Simulation summary

Calculations on an intermediate of the gas-phase silylation Pt(acac)2 + SiH2Cl2 → Pt(SiHCl2)(acac) + Hacac (singlet, whose only reacting bonds are the old Pt-O and the new Pt-Si; Hacac: acetylacetone (enol), acac: acetylacetonate) with PW6B95-D3(BJ)//ωB97X-D3(BJ) (remark: not checked against measurements) yield an enthalpy relative to the separated reactants at 298 K of -46.6 kJ mol⁻¹.
Calculations on a Zr atom (bonded to 7 O at 2.06 to 2.28 Å; 3.3 Å from the defect's centre; 4.9 Å into the amorphous ZrO2 from the other interface) at interstitial H (charge +1; 5.1 Å into the amorphous ZrO2 from the interface) in a stack of amorphous ZrO₂ film on amorphous Al₂O₃ with PBEsol ΔSCF on HSE06 geometries (remark: atoms' shifts narrowly missed their lab check; one small model of the interface; includes a wider rearrangement of the stack) yield a Zr 3d core-level shift with respect to the mean binding energy in the interior of a-ZrO₂ without the defect of -0.11 eV, an initial-state contribution to the Zr 3d core-level shift relative to the mean line position inside defect-free amorphous ZrO₂ of -0.10 eV and a ΔBE(Zr 3d), final-state component, w.r.t. avg. BE inside defect-free a-ZrO₂ of -0.01 eV.
With DD-PBE0 on HSE06 geometries, we obtain for the magnesium-chlorine pair (Mg_{Zr}–Cl_{O}) in monoclinic zirconium(IV) oxide (charge -2, spin 1/2, on the O site with 3 Zr at a mean 2.09 Å, about C1 symmetry, nucleus: Cl with 1 Mg at 2.35 Å and 2 Zr at 2.48 to 2.53 Å, part of the defect, 2.48 Å from the atom with the most spin) a C_Q(³⁵Cl) of 9.82 MHz and a spin-up minus spin-down electron count in the atom's Voronoi cell of 0.011 electrons.
Calculations on manganese on the silicon site in 3C-carborundum (F4̄3m) (net magnetization 4 μB (q = -1), 5 μB (q = -2)) with HISS (remark: such barriers missed their lab check, and real ones can be far lower) yield a classical thermal barrier for electron capture from the 1D configuration-coordinate model, starting charge state -1 of 0.01 eV and a Marcus barrier height for electron trapping at the defect with charge -1 of 0.01 eV.